Simulation summary

PBE gives scheelite-type BaWO4 [I41/a] a volume of 17.6 Å³ per atom.